Computed values

gaseous ReOF, name: fluorooxorhenium; binary-encounter-Bethe (BEB) theory on G0W0 levels//ωB97X-D3(BJ) (remark: not checked against measurements); electron-impact TICS at 70 eV 7.92 Å²; electron-impact TICS at 100 eV 7.96 Å²; electron-impact TICS at 200 eV 6.73 Å²; electron-impact TICS at 500 eV 4.19 Å²; electron-impact TICS at 1000 eV 2.60 Å²
gaseous SiMeI2, name: diiodo(methyl)silicon; binary-encounter-Bethe (BEB) theory on G0W0 levels//ωB97X-D3(BJ) (remark: not checked against measurements); electron-impact TICS at 70 eV 17.6 Å²; electron-impact TICS at 100 eV 16.1 Å²; electron-impact TICS at 200 eV 11.7 Å²; electron-impact TICS at 500 eV 6.43 Å²; electron-impact TICS at 1000 eV 3.79 Å²
gaseous BBr, name: boron monobromide; binary-encounter-Bethe (BEB) theory on G0W0 levels//ωB97X-D3(BJ) (remark: not checked against measurements); electron-impact TICS at 70 eV 6.09 Å²; electron-impact TICS at 100 eV 5.68 Å²; electron-impact TICS at 200 eV 4.24 Å²; electron-impact TICS at 500 eV 2.37 Å²; electron-impact TICS at 1000 eV 1.41 Å²
gaseous Fe(CO)2(NO)2, name: dicarbonyldinitrosyliron; binary-encounter-Bethe (BEB) theory on G0W0 levels//ωB97X-D3(BJ) (remark: not checked against measurements; spin-contaminated); electron-impact TICS at 70 eV 15.5 Å²; electron-impact TICS at 100 eV 16.1 Å²; electron-impact TICS at 200 eV 14.2 Å²; electron-impact TICS at 500 eV 9.19 Å²; electron-impact TICS at 1000 eV 5.81 Å²
gaseous WBr5, name: tungsten pentabromide; binary-encounter-Bethe (BEB) theory on G0W0 levels//ωB97X-D3(BJ) (remark: not checked against measurements); electron-impact TICS at 70 eV 26.7 Å²; electron-impact TICS at 100 eV 24.9 Å²; electron-impact TICS at 200 eV 18.6 Å²; electron-impact TICS at 500 eV 10.4 Å²; electron-impact TICS at 1000 eV 6.21 Å²
gaseous ZnEt(SiMe3), name: ethyl(trimethylsilyl)zinc; binary-encounter-Bethe (BEB) theory on G0W0 levels//ωB97X-D3(BJ) (remark: not checked against measurements); electron-impact TICS at 70 eV 23.0 Å²; electron-impact TICS at 100 eV 22.2 Å²; electron-impact TICS at 200 eV 17.6 Å²; electron-impact TICS at 500 eV 10.6 Å²; electron-impact TICS at 1000 eV 6.51 Å²
gaseous SiH(NsBu2), name: (di-sec-butylamido)hydridosilicon; binary-encounter-Bethe (BEB) theory on G0W0 levels//ωB97X-D3(BJ) (remark: not checked against measurements); electron-impact TICS at 70 eV 29.8 Å²; electron-impact TICS at 100 eV 28.6 Å²; electron-impact TICS at 200 eV 22.3 Å²; electron-impact TICS at 500 eV 12.9 Å²; electron-impact TICS at 1000 eV 7.74 Å²
gaseous VO(OiPr), name: isopropoxooxovanadium; binary-encounter-Bethe (BEB) theory on G0W0 levels//ωB97X-D3(BJ) (remark: not checked against measurements); electron-impact TICS at 70 eV 16.3 Å²; electron-impact TICS at 100 eV 16.3 Å²; electron-impact TICS at 200 eV 13.4 Å²; electron-impact TICS at 500 eV 8.16 Å²; electron-impact TICS at 1000 eV 5.02 Å²
gaseous SiF3(NH3), name: amminetrifluorosilicon; binary-encounter-Bethe (BEB) theory on G0W0 levels//ωB97X-D3(BJ) (remark: not checked against measurements); electron-impact TICS at 70 eV 8.97 Å²; electron-impact TICS at 100 eV 9.30 Å²; electron-impact TICS at 200 eV 8.14 Å²; electron-impact TICS at 500 eV 5.18 Å²; electron-impact TICS at 1000 eV 3.25 Å²
gaseous Y(tBu)Cl2, name: (tert-butyl)dichloroyttrium; binary-encounter-Bethe (BEB) theory on G0W0 levels//ωB97X-D3(BJ) (remark: not checked against measurements); electron-impact TICS at 70 eV 23.6 Å²; electron-impact TICS at 100 eV 22.6 Å²; electron-impact TICS at 200 eV 17.5 Å²; electron-impact TICS at 500 eV 10.0 Å²; electron-impact TICS at 1000 eV 6.03 Å²